Calculated properties

When Al$_2$SrSiO$_3$N$_2$ (P2$_1$2$_1$2$_1$, orthorhombic) is calculated with r2SCAN, the gap slope with pressure is 78.1 meV/GPa, the calculated gap slope with log volume is -9.68 eV, the calculated least direct gap slope with log volume is -9.68 eV and the hydrostatic bulk modulus is 124 GPa.